Zn2SnHfO6 (No. 146) / MACE-MPA-0 (machine-learned potential) / formation energy per atom: -2.2 eV per atom
ordered Ta5Ge1.5Si1.5 (No. 42), +1.6% [100] uniaxial strain / PBE / lattice constant a: 9.499 Å / cell length b: 11.98 Å / unit-cell parameter c: 9.314 Å / density: 13.23 g/cm^3 / nearest-neighbor distance averaged over all atoms: 2.620 Å / shortest Ge nearest-neighbour distance: 2.495 Å
Mg3Cu5S7Se (No. 156) / MACE-MPA-0 (machine-learned potential) / formation energy per atom: -0.6 eV per atom
MnFe2Ni3 (No. 123) / PET-OMat-S (machine-learned potential) / G_Hill: 77.12 GPa / Young's modulus E in the Hill approximation: 198.1 GPa / single-crystal elastic constant C11: 274.1 GPa / single-crystal elastic constant C12: 19.15 GPa / single-crystal elastic constant C13: 145.6 GPa / single-crystal elastic constant C33: 272.8 GPa
AlGa2As3 (No. 156) / HSE06@PBE / computed direct gap Eg,dir: 1.534 eV
ordered SrZr0.5Ti0.5O3 (No. 38) / HSEsol / computed bandgap: 4.3 eV
NaLaZr2O6 (Imm2), +3.6% biaxial strain in the (001) plane / PBEsol / elastic strain energy: 24.95 meV/atom / average in-plane stress (tensile positive): 7.902 GPa
ordered PbS0.2Te0.8 (No. 139), (001) biaxial strain, ε = +0.75% / PBE / lattice constant a: 4.617 Å / unit-cell parameter c: 32.23 Å / density: 7.628 g/cm^3 / nearest-neighbor distance averaged over all atoms: 3.153 Å / shortest Pb nearest-neighbour distance: 2.978 Å / longest Pb bond length in the first coordination shell: 3.385 Å